Simulation summary

| Crystal | Space group | System | Functional | Result |
|---|---|---|---|---|
| BiSb3Se6 | - | 2D form | PBEsol | electron affinity 4.98 eV |
| ordered Cs0.5K1.5Ag2TiTe4 | Amm2 | - | PET-OMat-S+D3(BJ) (machine-learned potential) | volume 32.1 Å³ per atom |